[r²SCAN] Co2La (space group P6/mmm, #191): mean atomic volume = 19.8 Å^3/atom
[r²SCAN] Mg2SnS4 (space group I-42m): total magnetic moment per atom = 0.00 Bohr magnetons per atom
[r²SCAN+rVV10] TeO2 (space group P21/c): E_f = -1.11 eV/atom [measured: TeO2 (P41212): formation enthalpy = -77.58 kcal/mol (291 K)]
[PBEsol+DMFT at 600 K, paramagnetic] SrRhO3 (space group Pm-3m), double counting: following, kelvin: 600: calculated paramagnetic-phase band gap from dynamical mean-field theory = 0.0 eV, correlation-induced mass enhancement calculated with DMFT = 1.6, coefficient of the T-linear electronic heat capacity per formula unit in DMFT = 18.3 mJ/(mol K²), max. long-lived local moment m_z (DMFT, PM phase) = 0.5 Bohr magnetons, maximum DMFT instantaneous local moment √⟨m_z²⟩ = 1.37 Bohr magnetons
[r²SCAN+rVV10] RuCa2O3Br (space group Cmcm, #63): mean atomic volume = 15.2 Å^3/atom
[r²SCAN] Zr6MoSb2 (space group P-62m): E_f = -0.50 eV/atom
[r²SCAN] ScPt2In (space group Fm-3m): density = 13.01 g/cm³, cohesive energy (E_coh) = 5.46 eV/atom, electronic DOS g(E_F) = 0.43 per eV per atom
[r²SCAN] lutetium(III) chloride (space group P-31m, #162): E_f = -2.57 eV/atom [measured: LuCl3 (C2/m): formation enthalpy = -226 kcal/mol (298 K, critical evaluation of experiments)]
[the learned potential PET-MAD, at its own relaxed structure and not DFT's] Ta4AsTe5 (space group C2/m, #12): MLIP-relaxed volume = 26.74 Å^3/atom, formation energy ΔE_f with structures relaxed and evaluated by a machine-learned interatomic potential = -0.425 eV/atom, formation energy with respect to competing phases, with relaxations and energies from the same ML interatomic potential = 44 meV/atom
[a learned potential, on a structure that the potential relaxed and DFT didn't] Nb2MgN4 (space group Cmcm, #63): equilibrium volume V_0 from ML force field relaxation only (no DFT relaxation) = 10.98 Å^3/atom, MLIP formation energy (MLIP-relaxed structure, no DFT relaxation) = -0.909 eV/atom, energy relative to competing phases from a machine-learning potential, on a geometry optimized with the potential but not with DFT = 137 meV/atom
[HSE06] WMg3N4 (space group Fmm2, #42): mean atomic volume = 10.4 Å^3/atom
[r²SCAN+rVV10] AgLi3Ge (space group P63/mmc, #194): total magnetic moment per atom = 0.00 Bohr magnetons per atom
[r²SCAN] NiVP (space group P4/nmm, #129): total magnetic moment per atom = 0.00 Bohr magnetons per atom
[HSE06] LiPbOCl (space group C2/m): mean atomic volume = 20.7 Å^3/atom
[r²SCAN] InRh5Ba3 (space group P-3m1, #164): calculated E_g = 0.00 eV
[r²SCAN] ThNiSi (space group I41md), (110) surface, no spin: electron work function = 3.52 eV
[HSE06] SrMgHgSn (space group F-43m): calculated minimum direct energy gap = 0.40 eV
[r²SCAN] RbTa(BO3)2 (space group R-3m): rigidity modulus = 42 GPa, Young's modulus = 106 GPa
[GGA-PBE] sodium germanate (space group Cmc21, #36): bulk modulus B = 53 GPa
[PBE force theorem, Monte Carlo] cubic nickel(II) oxide, transition: Néel: force-theorem Neel temperature = 633 K [measured: Néel temperature = 523 K (first-order transition)]
[r²SCAN] AgNa5As2 (space group R-3m, #166): density = 3.29 g/cm³, signed distance to the hull of all other phases (positive above) = 25 meV/atom, cohesive energy (E_coh) = 2.24 eV/atom
[r²SCAN] alpha-gallium(III) oxide: density = 6.46 g/cm³, cohesive energy (E_coh) = 4.91 eV/atom [measured: density = 6.44 g/cm³ (corundum, calculated from unit cell); Ga2O3 (C2/m): cohesive energy = 4.94 eV per atom (heats of formation)]
[r²SCAN] Ti3NTe (space group Cmcm, #63): bulk modulus B = 132 GPa
[HSE06] Pd2AgRbO4 (space group I4/mmm, #139): calculated minimum direct energy gap = 0.37 eV
[r²SCAN] MnNa2Te2 (space group Ibam, #72): E_f = -0.96 eV/atom
[r²SCAN] Ni6Mn3Ge4 (space group P6/mmm, #191): maximum local moment m_max = 4.05 Bohr magnetons, μ_0M_s = 0.38 T, magnitude of the spin polarisation of the Fermi-level density of states = 41 %, lowest energy among non-FM spin configurations, referenced to FM = -48 meV per magnetic atom
[r²SCAN] MnNdSiH (space group P4/nmm, #129) (remark: 4f moments left out): maximum local moment m_max = 3.52 Bohr magnetons, μ_0M_s = 0.00 T, magnitude of the spin polarisation of the Fermi-level density of states = 0.0 %, lowest energy among non-FM spin configurations, referenced to FM = -219 meV per magnetic atom
[r²SCAN] Pt3Hf3Sc2C (space group P63/mcm, #193): total magnetic moment per atom = 0.00 Bohr magnetons per atom
[rVV10] BeTe2 (space group P-421m, #113): layer exfoliation energy = 23.6 meV Å⁻²
[r²SCAN] La3ScSb2As3 (space group P63/mcm): mean atomic volume = 26.4 Å^3/atom
[r²SCAN+U] NbFeMn2O6 (space group R3, #146): calculated E_g = 1.85 eV
[GGA-PBE] Ni5Ca (space group P6/mmm, #191): mean atomic volume = 13.8 Å^3/atom